First-principles data

With PBE0-D3(BJ)//ωB97X-D3(BJ), we obtain for the post-reactive complex for GaHF₂ + AlH₃ → GaH₂F + AlH₂F (ligand exchange, gas phase) (singlet) (remark: not checked against measurements) an enthalpy minus the summed enthalpies of the isolated reactants, all at 298 K of -281.8 kJ/mol. Calculations on an O atom (bonded to 2 Ga and 2 Zn at 1.83 to 2.36 Å) in amorphous InGaZnO_x (In/Ga/Zn molar ratio 1/2/1) (defect-free, quenched sample 7) with r2SCAN with semicore states (remark: such values missed their lab check; a learned potential made the glass; the sign means little, as η is near 1) yield a NQCC C_Q for ¹⁷O of 3.62 MHz. Calculations on a tungsten dopant on a gallium site in beta-gallium oxide (charge +1, spin 1, on the Ga site with 6 O at a mean 2.00 Å, about C1 symmetry, nucleus: Ga with 6 O at 1.91 to 2.14 Å, 3.16 Å from the atom with the most spin) with PBEsol on HSE06 geometries (remark: the isotropic part lacks core polarization) yield a ⁶⁹Ga isotropic hyperfine coupling of 142 MHz and a dipolar hyperfine coupling T(⁶⁹Ga) (A∥ = A_iso + 2T) of 1.46 MHz. Calculations on an ordered monolayer of the carboxylic acid C19H38O2 (R-COOH → RCOO* + ½ H2, R = octadecyl) on bare β-Mo₂N(001) (5.54 molecules per nm², 1 per cell) with rev-vdW-DF2 (remark: this kind of calculation missed its lab check; r2SCAN+rVV10's magnetism here may be an artefact; such changes were mostly too negative) yield a work-function modification Δϕ due to the coating of -1.05 eV. With B3LYP-D4/C-PCM with no outer waters, we obtain for the [Cu(C₆H₅O₃)(H₂O)] species in an aqueous medium (distorted T-shaped, singlet, ligand bound by 1 carbonyl O and 1 phenolic O; ligand, in any protonation state: maltolate) a highest harmonic frequency of 3814 cm⁻¹. Calculations on a free-standing (110) slab of monoclinic (P21/c) HfO₂ with 8 cation layers (with 3 HCl taken up on each face per 38 Å² cell) with r2SCAN+rVV10 (remark: not checked against measurements) yield a mean metal–ligand bond distance ⟨d⟩ in metal layer 1 numbered from the surface and averaged over the two faces of 2.202 Å, a mean metal–ligand bond distance ⟨d⟩ in metal layer 2 numbered from the surface and averaged over the two faces of 2.149 Å, a mean metal–ligand bond distance ⟨d⟩ in metal layer 3 numbered from the surface and averaged over the two faces of 2.128 Å and a mean metal–ligand bond distance ⟨d⟩ in metal layer 4 numbered from the surface and averaged over the two faces of 2.127 Å. Calculations on H diffusion along the coincidence interface of Cu(111) with two sheets of graphene (matched at 12:13 surface cells, rotated by 16.1°, graphene strained by -1.5% and -1.5%) with rev-vdW-DF2 (remark: the same calculation in r2SCAN missed its lab check; an idealized interface) yield a relative stability of substitutional H (energy above the lowest-energy H state there) of 0.89 eV and an interstitial H energy relative to the most stable H site there of 0.00 eV. Calculations on the reactant complex of the gas-phase protolysis Rh(acac)(cod) + (CH3)2NNH2 → Rh(CH3N(CH3)NH)(cod) + Hacac (singlet; Hacac: acetylacetone (enol), acac: acetylacetonate, cod: 1,5-cyclooctadiene) with ωB97X-D3(BJ) yield a ΔS(298 K, 1 bar) relative to separated reactants of -188.0 J/(mol K) and a net Hirshfeld charge on the first reactant moiety of -0.10 e. With DFT (PBEsol), we obtain for diffusion of the pair of substitutional P and a vacancy on Si sites along the coincidence interface of C54 TiSi2(001) with Si-terminated 3C-SiC(111) (matched at 3:7 surface cells, rotated by 10.7°, SiC strained by 1.6% and 1%, with a the shortest axis and c the longest) (remark: the same calculation in r2SCAN missed its lab check; an idealized interface) an energy of the defect at the boundary minus that of the same defect in bulk TiSi₂ of -1.94 eV. With r2SCAN+rVV10, we obtain for antimony telluride (R3̄m) (tetradymite structure, in tension along [10-10], other stresses relaxed) (remark: past the first instability in r2SCAN+rVV10) a gap between the layers (at 7.5% tensile strain) of 2.789 Å, a gap between the layers (at 10% tensile strain) of 2.700 Å, a gap between the layers (at 11.2% tensile strain) of 2.662 Å, a gap between the layers (at 12.5% tensile strain) of 2.618 Å, a gap between the layers (at 15% tensile strain) of 2.544 Å and a gap between the layers (at 17.5% tensile strain) of 2.473 Å. Calculations on Ca migration by the vacancy mechanism in HfC (Fm-3m) (on Hf's site, paired with a vacancy of Hf) with r2SCAN meta-GGA (remark: not checked against measurements; an upper bound; a lower path may be missing; activation energies built on it missed their lab check) yield a 3D migration barrier of 5.24 eV and a highest saddle-point energy for solute jumps, relative to the most stable solute–vacancy pair of 4.31 eV. With optB88-vdW//rev-vdW-DF2, we obtain for SiCl₄ on Si-terminated CoSi₂(111) with 1.3 iPr-amd nm⁻² preadsorbed (1.49 nm² cell, iPr-amd: N,N'-diisopropylacetamidinate) (remark: the same calculation in rev-vdW-DF2 missed its lab check on clean surfaces; the clean surface's cell may differ in width) a ΔE_ads relative to the clean surface (positive = weaker adsorption) of -0.13 eV.